compound	symmetry	system	method	mean atomic volume [Å³ per atom]
PbSiO4	No. 13	-	r²SCAN	10.5
ZnMoV2	No. 129	-	MACE-MPA-0 (machine-learned potential)	14.3
CsHS	No. 160	-	PET-OMAD-S (machine-learned potential)	29.7
NbHf3CN2	No. 107	-	HSEsol	12.9
Al2LuN3	No. 44	-	GGA-PBEsol	12.2
ordered Mg0.5Cd0.5GeAs2	No. 82	-	GGA-PBEsol	24.8
AlBP2	No. 160	-1% axial strain in the [0001] direction	r2SCANh	15.8
Sn3C	No. 164	-	HSE12s	23.5
Cs4OBrI	No. 107	-	r2SCAN+D3(BJ)-ATM	44.4
ZnAg2AsS4	No. 121	-	SG4	21.5
AlGa2P2As	No. 8	+1.6% axial strain in the [100] direction	PET-OMAD-S (machine-learned potential)	21.2
AgBa2N	No. 160	-	r²SCAN	29.0